Formula, Symmetry, Functional, "Bandgap difference (lowest direct − fundamental, DD-r2SCANH) [eV]"
CrVO4-type thallium(III) phosphate, -, DD-r2SCANH with spin-orbit coupling, 0.46
Tl2AgAsS4, "I-42m, #121", DD-r2SCANH with spin-orbit coupling, 0.00